DFT results

formula	space group	method	remark	directionally averaged hole effective mass (harmonic mean) [m₀]
tin(II) oxide	Pmn2_1	HSE06+D3(BJ)	doubtful	0.677